Computed values

We ran PBEsol on Ba3SrNb2O9 (space group #194) (+3% biaxial (0001) strain at constant perpendicular cell length) and found that its calculated band gap is 3.4 eV. When Ca2HfTiO6 (space group I4/m) (at 3 GPa) is calculated with PBE0, the calculated band gap is 5.4 eV.